[DFT (r2SCAN)] In2CaF8 (C2/m): VB1–VB2 splitting = 0.00 eV